Calculated properties

At the r2SCAN with semicore states level, a Ga atom (bonded to 4 O at 1.81 to 1.86 Å) in low-density amorphous InGaZnO4 (5.53 g/cm³) (pristine structure from quench run 7) (remark: such values missed their lab check; a learned potential made the glass) shows a quadrupole coupling C_Q of ⁷¹Ga of 13.0 MHz. According to r2SCAN+rVV10, SiMe3(OMe) adsorbed on bare cubic TaN(100), distorted (coverage 0.65 per nm², intact) (remark: this method missed its lab check; the thin slab distorts; the surface is metastable, as it has a lower form; at best metastable, as a reacted form is lower in r2SCAN+rVV10) has an adsorption energy (negative if bound) of -1.25 eV. According to RPBE//rev-vdW-DF2, the elementary step CH2NH* + * → CHNH* + H* on TaSi2(10-12) with Si termination has an energy of the transition state relative to the gas-phase reactant of -0.27 eV. At the HISS level, a Si dangling bond backed by two O and one Si near the SiO2/Si(001) interface (model 2) (depth in a-SiO2 = 0.9 Å, relative to interface 1) (remark: one site in one model; shallow levels aren't counted; the defect moves or rebonds away from this site) shows a stable charge across the gap of Si of 1 e.